Calculated properties

c-indium oxide, (Mo_In–N_O) defect complex, charge +1, spin 1/2, on the In site with 6 O at a mean 2.19 Å, about C1 symmetry, nucleus: In with 6 O at 2.12 to 2.24 Å, 3.95 Å from the atom with the most spin by HSE06 hybrid DFT => quadrupolar coupling constant CQ of ¹¹⁵In -123 MHz, EFG asymmetry parameter η 0.39, Voronoi spin population of the atom 0.003 electrons, integrated s spin density inside the atomic PAW sphere 0.002 electrons, l = 1 component of the spin population in the atom's PAW sphere 0.001 electrons